DFT results

With HSE06 ΔSCF on r2SCAN+rVV10 geometries, we obtain for a C atom (in C3H9Si; bonded to 3 H and Si; one of 3 alike) of the adsorbed product of the step Si-H* + SiMe3(NMe2) → Si-SiMe3* + HNMe2 on Si(111):H with a single H on every topmost Si atom (at a coverage of 0.87/nm²) (remark: not checked against measurements; the product may have lower forms) a C 1s core-level shift relative to C bonded to 3 H and one Si in gas-phase SiMe3(NMe2) of -0.99 eV. With LAK on r2SCAN geometries, we obtain for an O atom (bonded to 1 In, 2 Ga and 1 Zn at 1.86 to 2.20 Å) in amorphous InGaZnO4 (cooled at 270 K/ps) (defect-free, quenched sample 7) (remark: such values missed their lab check; a learned potential made the glass; the sign means little, as η is near 1) a ¹⁷O quadrupolar coupling constant C_Q of 1.60 MHz. Calculations on the aqueous process that converts HCl + Al(OH)2(OAlF2(H2O))(H2O) to AlF2Cl(H2O) + Al(OH)3(H2O) (un-ionized molecules at 1 M in pure water, without explicit solvation) with PBE0-D3(BJ)/SMD//B3LYP-D4 (remark: checked against only a few measurements) yield a reaction free energy at 25 °C of 8.2 kJ mol⁻¹. Calculations on the reaction [C6H5S]* + Ru(tmm)(CO)3 → [C6H5S]Ru(tmm)(CO)2* + CO (Ru(tmm)(CO)3 = tricarbonyl(trimethylenemethane)ruthenium) at a full inhibitor layer of benzenethiol (bound by PhSH → C6H5S* + ½ H2; 2.8 per nm²) on bare TiN(100) surface (1.78 nm² supercell, gas pressure 10 Pa) with transition-state theory on optB88-vdW//r2SCAN+rVV10 (remark: not checked against measurements; the separated products may be too high; with estimated vibrations) yield an Ea for desorption of the gaseous product (Arrhenius, 250 °C) of 0.76 eV and a lg(k_des/s⁻¹) for gaseous product desorption, T = 250 °C of 8.4. With LDA on r2SCAN+rVV10 geometries, we obtain for a free-standing fluorite-type CeO2 (Fm-3m) nanosheet with (111) faces and 5 cation layers (H2O uptake: 7 per 51 Å² per face) (remark: not checked against measurements) an energy relative to the bulk cubic (fluorite, Fm-3m) phase and free H2O at 0 K of -435.9 meV per cation. Calculations on the (201) twin boundary in β-Ga2O3 with HSE06 (remark: from thin grains and few k-points, so it can be tenths of an eV off; may depend on the cell's size) yield a theoretical band-gap energy of 3.89 eV, a position of the highest occupied level relative to the bulk valence band edge of 0.29 eV and a lowest unoccupied level measured from the bulk CBM of -0.01 eV. With r2SCAN+rVV10//rev-vdW-DF2, we obtain for the reaction N2* → 2 N* on Hf/N-terminated HfN(100) (remark: the same calculation in rev-vdW-DF2 missed its lab check; the program warned about an electronic state; a much lower path may exist; an earlier saddle may be higher) a transition-state energy relative to the adsorbed reactant of 2.44 eV and an apparent activation barrier, referenced to the gas-phase reactant of 1.66 eV. With PBE0-D3(BJ)/SMD//B3LYP-D4 with no outer waters, we obtain for the aqueous conversion of [ScF(OH)(H2O)4]⁺ (octahedral, singlet) to [ScF(OH)(H2O)5]⁺ (pentagonal bipyramidal, singlet) (stoichiometry completed with H₂O(l)) (remark: not checked against measurements) a standard Gibbs energy difference (products − reactants) at 25 °C of 24.6 kJ mol⁻¹. With r²SCAN, we obtain for interstitial Ni at the Si core of the basal 90° Shockley partial in SiC (P63mc) (4H polytype, Burgers vector 1/3⟨1-100⟩, line along ⟨11-20⟩, glide plane (0001), core structure: glide set, with the double-period reconstruction, one defect per 12.3 Å of line) (remark: not checked against measurements) a charge transition level ε(+2/+1) at the dislocation core, relative to the bulk VBM of 0.67 eV, a charge transition level ε(+1/0) at the dislocation core, relative to the bulk VBM of 0.94 eV, a charge transition level ε(0/-1) at the dislocation core, relative to the bulk VBM of 2.02 eV and a +1/0 charge-state transition energy in the bulk crystal, away from the dislocation, referenced to the bulk valence band edge of 0.23 eV. With RPBE//rev-vdW-DF2, we obtain for the reaction CH3C(CH2)O* → CH3C(CH)O* + H* on Ru(0001) (remark: not checked against measurements) an energy of reaction with all species adsorbed separately of -0.52 eV. Calculations on the reaction of [MoO3(OH)]⁻ with H2O2 in water to give [MoO2(O2)(OH)]⁻ and H2O (ligand, in any protonation state: peroxide) with PBE0-D3(BJ)/SMD//B3LYP-D4 with no outer waters (remark: not checked against measurements, and ωB97M-V/SMD's mean absolute error on binding constants is 8.1 log units) yield a log K at 25 °C of 3.9. Calculations on the reaction Si-O + H2O → Si-OH + H-O of one molecule with one Si-O bond in porous OSG (SiCOH) network of composition Si27C18O45H54 with three Si atoms for every two methyl groups (at a typical Si–O–Si linkage of 134°, breaking bond 1.63 Å, target Si bonded to 3 O and 1 C, leaving O to 2 Si) with r2SCAN+rVV10 (remark: not checked against measurements; the glass is a bond-switching model) yield an energy of the molecular precursor state relative to the gas-phase molecule plus the empty glass of -0.40 eV. Calculations on SiGe:N (F-43m, N_N = 7.3×10²⁰ cm⁻³, 3.12% of Si sites) (ordered alloy, neutral dopants in a periodic supercell, undoped r2SCAN lattice parameters, without SOC) with TASK on r2SCAN geometries (remark: not checked against measurements) yield a ΔE of the lowest split CBM level (doped minus undoped) of -0.551 eV, a CB-edge spectral weight in the lowest split level of 9 %, an energy of the second-lowest split conduction-band-edge level in the doped crystal relative to the undoped edge of 0.010 eV, a spectral weight of the first excited sublevel of the split conduction band minimum (CBM) of 57 %, a doping-induced conduction band edge shift ΔEc for the third split level from the bottom of 0.157 eV and a spectral weight of the third-lowest level into which the conduction band edge splits of 31 %. Calculations on Ni(iPr-dad)2 adsorbed on Si-terminated NiSi2(111) (iPr-dad: 1,4-diisopropyl-1,4-diazabutadiene) with rev-vdW-DF2 yield an adsorption-induced change in zero-point energy of 0.01 eV, an adsorbate net charge from Bader charge analysis of 0.05 e, a Δφ on adsorption at 1.54 nm² per adsorbate of -1.25 eV and a highest adsorbate normal-mode frequency (harmonic approximation) of 3088 cm-1. With ωB97M-V//PBE0-D3(BJ), we obtain for the gas-phase reaction WOBr2 → WOBr + Br (remark: not checked against measurements; a ground state's spin is unsure) a ΔH_rxn at 298 K of 380.5 kJ mol⁻¹. With r²SCAN, we obtain for an In atom (bonded to 6 O; 3.92 Å from the defect) at an O vacancy holding one H (charge +1; as H on metal; the missing O was bonded to 3 In and 1 Ga; nearest metals In at 2.0 Å, Ga at 2.0 Å, In at 2.7 Å, In at 3.3 Å and Ga at 3.6 Å) in In-Ga-Zn oxide (amorphous, 2:1:1 metal atomic ratio) (remark: not checked against measurements; a learned potential made the glass; without the cell's charged background, about 0.2 eV higher per unit of positive charge; with the core hole its sign may differ) an initial-state In 1s core-level binding energy shift relative to the In average in the defect-free film of -0.39 eV and a change in the atom's initial-state In 1s binding energy on introducing the defect of -0.17 eV. Calculations on water attack on cluster-modeled SnO2 (Sn(OH)3-OSn(OH)3) with Sn-O bond rupture in aqueous solution (+2 explicit H2O, pure H2O, hydrolysis) with ωB97M-V/C-PCM//B3LYP-D4 (remark: this method missed its lab check; the change with temperature is unreliable; rough, as its top isn't a saddle; the metal has fewer neighbors than in many solids, so may react far more easily than its film; the metal may hold too few waters; ωB97M-V's barriers on metals are below measured ones; forms with a further bridge, which can be much lower, were left out) yield a common logarithm of the transition-state theory (TST) rate per bond per second in pure water at 80 °C of 5.7 and a common logarithm of the transition-state theory (TST) rate per bond per second in pure water at 160 °C of 6.9. With r2SCAN-D4//ωB97X-D3(BJ), we obtain for gaseous IrOBr⁻ (doublet, anion of: bromooxoiridium) (remark: a ground state's spin is unsure) an electronic energy of the quartet relative to the doublet of 0.06 eV. With r2SCAN+rVV10, we obtain for an O vacancy in the near-interface region of amorphous HfO2 on a single WSe2 layer (depth 4.2 Å in a-HfO2 from interface 2, 3-fold Hf-coordinated site, EF = EV(1L-WSe2), O2 molecule as reference) (remark: one site in one model; not checked against measurements) an E_f (q = +1) of 5.43 eV. Calculations on interstitial nitrogen (N(i)) diffusion in Pd2Si (P-62m) with r2SCAN+rVV10 on rescaled r2SCAN geometries (remark: not checked against measurements) yield a 3D migration energy barrier Em without zero-point correction of 1.79 eV and an energy barrier to diffusion in 3D with zero-point vibrational energy from r2SCAN of 1.80 eV. With LAK, we obtain for Chevrel phase LiMo6Se8 (r2SCAN-relaxed structure) a ρλ along the a axis at constant λ of 44.6 ×10⁻¹⁶ Ω m², a c-axis ρ₀λ figure of merit in the constant-mean-free-path approximation of 45.2 ×10⁻¹⁶ Ω m² and a resistivity-mean free path product ρλ in the constant-λ approximation (from the orientationally averaged conductivity) of 44.8 ×10⁻¹⁶ Ω m². Calculations on the reaction MoOCl* → MoO* + Cl* on Si-terminated Mo5Si3(110) with rev-vdW-DF2 (remark: this method missed its lab check; no saddle, and the path may rise further) yield a top of the proposed energy profile, referenced to the adsorbed reactant of 0.19 eV. With HSE06 on r2SCAN geometries, we obtain for a Ga atom (neighbours O at 1.83, 1.84, 1.86 and 1.92 Å; nearest metal Zn at 2.95 Å; 2.43 Å from the defect) at interstitial H (charge +1; as a hydroxyl; nearest metals Ga at 2.4 Å, Zn at 2.5 Å, Ga at 2.7 Å, Ga at 2.8 Å and Zn at 2.8 Å) in amorphous Ga-Zn oxide (Ga:Zn = 2:1) (remark: such values missed their lab check; a learned potential made the glass; the sign means little, as η is near 1) a C_Q(⁷¹Ga) of -20.5 MHz and an asymmetry parameter of the nuclear quadrupole interaction of 0.98. With r2SCAN with HSE06 band edges, we obtain for manganese incorporated on the aluminum sublattice (Mn(Al)) in alpha-Al2O3 (R-3c) (remark: such peaks were too low in GaN; this method missed its lab check on levels) a peak photon energy emitted if hole capture by the -1 charge state is radiative of 2.79 eV.